DFT results

crystal & symmetry & system & functional & result \\
\hline
Mo2Te3Se & - & sheet & revPBE & density of states within about 0.4 eV of the Fermi level 0.274 states/eV per atom \\
tetragonal Al$_{2}$CoRu & P4/mmm & - & PBEsol & bulk modulus 204 GPa \\
tetragonal Na$_{3}$PSe$_{4}$ & P-42$_{1}$c & (100) surface, 11.1-Å-thick slab & PBEsol & ionization potential 5.4 eV \\
rhombohedral CdF$_{6}$Sn & R-3 & neutral Cd-on-Sn antisite defect (Cd$_\text{Sn}$), 32-atom simulation cell, +1.2% equibiaxial strain parallel to (0001) & PBEsol & mean outward shift of the defect site's first shell of neighbours 0.106 Å; largest shift of a host atom 0.107 Å \\